Crystal; System; Theory; Remark; Result
hydroxylated monoclinic HfO2(-111) surface (2.3 terminal OH/nm², 2.3 bridging OH/nm²); C atom (bonded to 2 H, C and Si) of intact adsorbed Si(nPr)Cl3, at a coverage of 0.76/nm²; HSE06 ΔSCF on r2SCAN+rVV10 geometries; "its lab check passed, but had no case like this; at best metastable, as a reacted form is lower"; carbon 1s ionisation energy referred to the adsorbate-free surface's vacuum level after calibration against a single measured line 289.40 eV
amorphous SiO2 surface at a coverage of 4.1 OH per nm²; "C atom (in C4H10OSi; bonded to 2 H and 2 C) of the adsorbed product of the step O-H* + O-Si(nPr)(OMe)2* → (O)2Si(nPr)(OMe)* + MeOH (earlier: Si(nPr)(OMe)3 binds at O-H and loses OMe as MeOH), at a coverage of 0.69/nm²"; r2SCAN ΔSCF on r2SCAN+rVV10 geometries; "its lab check passed, but had no case like this; one small patch, and a learned potential made the glass; the surface is metastable, as it has a lower form; the product may have lower forms"; carbon 1s ionisation energy referred to the adsorbate-free surface's vacuum level after calibration against a single measured line 290.84 eV
bare Co(0001) surface; "C atom (bonded to O and Mo, and to 3 Co of the surface; one of 2 alike) of intact adsorbed Mo(CO)6, at a coverage of 1.19/nm²"; RPBE ΔSCF on r2SCAN+rVV10 geometries; "its lab check passed, but had no case like this; at best metastable, as a reacted form is lower"; C 1s core-level binding energy (CLBE, Fermi-level reference, aligned to one measured peak) 285.17 eV
gaseous difluoromethane (CH2F2); C atom (bonded to 2 H and 2 F), isolated molecular species; r2SCAN ΔSCF on r2SCAN+rVV10 geometries; -; "binding energy Eb of the carbon 1s level with respect to the vacuum level on a scale anchored to one measured peak 296.35 eV; C 1s core-level shift with respect to C bound to 4 H atoms in gaseous CH4 5.51 eV; C 1s initial-state shift vs. C bound to 4 H in CH4(g) 5.09 eV; final-state contribution to the C 1s core-level shift relative to C bonded to 4 H in gas-phase CH4 0.42 eV"